Simulation summary

When the (100) surface of tetragonal Co3 Pt1 in I4/mmm, tetragonal (9.0 Å film) is calculated with MEAM (force field), the E_surf is 2.28 J m⁻².
When the (001) surface of orthorhombic Fe2 Mn1 in Fmmm, orthorhombic (6.0 Å film) is calculated with DFT-LDA (remark: doubtful: it includes the strain energy of another functional's geometry), the E_surf is 3.43 J m⁻².
When the (001) surface of rock-salt ZrN in Fm-3m, cubic (9.1 Å film) is calculated with r2SCAN+SOC, the E_surf is 1.63 J m⁻².
When the (110) surface of tetragonal Al3 Au4 in I4/mmm, tetragonal (7.3 Å film) is calculated with EAM (force field), the E_surf is 0.91 J m⁻².
When the (001) surface of tetragonal Cs2 F4 V1 in I4/mmm, tetragonal (14.6 Å film) is calculated with HSE (remark: not the ground state), the E_surf is 0.07 J m⁻².
We ran GGA-PBEsol on the (110) surface of half-Heusler HoPdBi (4.7 Å film) and found that its E_surf is 0.98 J m⁻².
When the (110) surface of cubic Ir1 V3 in Fm-3m, cubic (6.3 Å film) is calculated with r2SCAN+rVV10, the E_surf is 3.35 J m⁻².
When the (110) surface of cubic Al2 Cu1 Ni1 in Fm-3m, cubic (10.3 Å film) is calculated with DFT-LDA (remark: doubtful: it includes the strain energy of another functional's geometry), the E_surf is 1.58 J m⁻².